{"compound": "monoclinic ordered Sr0.5Ca0.5Mg2Sb2", "space_group": "C2/m", "method": "PET-OMAD-S (machine-learned potential)", "formation energy [eV per atom]": -0.75}
{"compound": "tetragonal W2Ge3", "space_group": "I4/mmm", "method": "r2SCAN meta-GGA", "formation energy [eV per atom]": 0.31}